compound & case & method & remark & E_a(molecular desorption, 250 °C) in the Arrhenius rate law [eV] & log10 of the desorption prefactor of the molecularly adsorbed species in s⁻¹ at 250 °C & decadic logarithm of the molecular desorption rate constant in s⁻¹ at 150 °C & decadic logarithm of the molecular desorption rate constant in s⁻¹ at 250 °C & decadic logarithm of the molecular desorption rate constant in s⁻¹ at 350 °C \\
\hline
amorphous SiO2 surface with an OH density of 4.1 nm⁻² & bis(ethylcyclopentadienyl)ruthenium adsorbed on a full inhibitor layer of butanoic acid (bound by nPrCOOH + OH* → C4H7O2* + H2O; 3.4 per nm²), in-plane cell area 1.45 nm² & transition-state theory on r2SCAN+rVV10 & not checked against measurements; one patch of a glass that a learned potential made; the slab has a lower form; with estimated vibrations & 0.74 & 18.2 & 9.4 & 11.1 & 12.2 \\